We ran r2SCAN on IrRh3V12 (Pmmm, No. 47) and found that its Bader volume averaged over V sites is 10.8 Å^3, its Bader volume averaged over Rh sites is 20.5 Å^3 and its Bader volume averaged over Ir sites is 22.6 Å^3.
We ran r2SCAN on Mg4In2Ga (Cmcm) and found that its Mg–Ga nearest-neighbor distance is 2.84 Å and its Mg–In nearest-neighbor distance is 2.91 Å.
We ran r2SCAN on Ga6InZn (P4/mmm, No. 123) and found that its first-neighbor distance r(Ga–Ga) is 2.85 Å, its Zn–Ga nearest-neighbor distance is 2.85 Å and its In–Ga nearest-neighbor distance is 3.00 Å.
We ran r2SCAN on Zr2Sc2N3 (C2/m, No. 12) and found that its perceptual lightness L* is 74, its CIELAB a* is 4, its CIE 1976 b* coordinate is 2 and its colour coordinate C* (CIELAB) is 4.
We ran r2SCAN on Al2Cu9Ge (P4/mmm, No. 123) and found that its Cu 3d projected DOS at the Fermi level (states/eV per Cu atom) is 0.091, its Al 3p projected DOS at the Fermi level (states/eV per Al atom) is 0.44, its Ge 4s projected DOS at the Fermi level (states/eV per Ge atom) is 0.066 and its Ge 4p projected DOS at the Fermi level (states/eV per Ge atom) is 0.50.
We ran r2SCAN+U on PaCo2Cs2O6 (P21/m, No. 11) and found that its electron effective mass along the b axis is 3.8 m0.
We ran r2SCAN with spin–orbit coupling on Np2NaK3O9 (P-3m1, No. 164) and found that its spin splitting ΔEVB is 0.00 meV, its valence-band spin-splitting strength αv is 0.00 eV Å, its spin splitting of the conduction band is 0.00 meV and its spin-splitting parameter α of the conduction band is 0.00 eV Å.
When AlTi6Sb (Amm2, No. 38) is calculated with r2SCAN, the incompressibility is 120 GPa.
When AuK5As2 (P63/mmc, No. 194) is calculated with r2SCAN+rVV10, the ΔEf is -0.55 eV per atom.
We ran HSE06 on Mo2TaO6 (P42nm, No. 102) and found that its theoretical smallest valence-to-conduction band separation at the same k-point is 1.31 eV.
When In4Y3La (Pmma, No. 51) is calculated with r2SCAN, the volume is 27.5 Å³ per atom.
We ran r2SCAN+U+rVV10 on Co2PbRbBr8 (R-3, No. 148) and found that its Rb 4p orbital occupancy per atom is 6.0, its occupied Rb 4p band centre relative to EF is -9.63 eV, its Pb 6s orbital occupancy per atom is 1.8, its occupied Pb 6s band centre relative to EF is -6.84 eV, its Pb 6p orbital occupancy per atom is 1.5 and its Co 3d orbital occupancy per atom is 7.3.